First-principles data

DFT-HSE06 predicts that a Mo_Zn center in cubic MgZn₇Se₈ in F-43m (ordered alloy, Wyckoff position 4b, coordinated by 4 Se at an average distance of 2.47 Å) (remark: less sure for a partly filled d or f shell; the host's gap may be too narrow) has a transition level above valence band (+2/+1) of 0.86 eV and a transition level below conduction band (+2/+1) of 1.64 eV.